DFT results

FeNiP [P-62m] by r2SCAN + SOC => anisotropy constant K 0.87 MJ/m³, magnetic anisotropy energy (MAE) 0.18 meV per magnetic atom
CaZnIn5 [P4/mmm] by r2SCAN meta-GGA => formation energy from the elements -0.23 eV atom⁻¹